DFT results

transition-state theory on rev-vdW-DF2//r²SCAN+rVV10 run on model SiOCH: methylated a-SiO2, 2.8 Si-CH3 nm⁻², 1.4 OH nm⁻², H2 adsorbed on a full inhibitor layer of bis(dimethylamino)dimethylsilane (bound by SiMe2(NMe2)2 + H* → SiC4H12N* + C2H7N; 0.7 per nm²), in-plane cell area 1.45 nm², pressure of the gas 10 Pa (remark: r2SCAN+rVV10 missed its lab check on layers' densities and losses; one patch of a glass that a learned potential made; the slab may have a lower form) finished: log10 of the equilibrium site occupancy (fraction of sites) by the intact molecule at 250 °C, neglecting reactions = -7.6